Computed values

| crystal | symmetry | system | theory | result |
|---|---|---|---|---|
| BaBiLa(010) slab | Imm2 | t<sub>film</sub> = 7.8 Å | PBE | density of states within about 0.2 eV of the Fermi energy 1.264 states/eV per atom |
| Mg2Zn4S3Te3 | Cm | - | vdW-DF-C09 | ΔE<sub>f</sub> -0.8 eV atom⁻¹ |
| GaTe (gallium telluride) | - | 2D slab | HSE06@PBE | computed electronic band gap 2.0 eV |
| Al8C3Si3 | P-1 | neutral Si vacancy (8-fold site), 28-atom cell | PBEsol | mean outward NN displacement Δr around the defect -0.226 Å; maximum host-atom displacement Δr<sub>max</sub> 0.503 Å |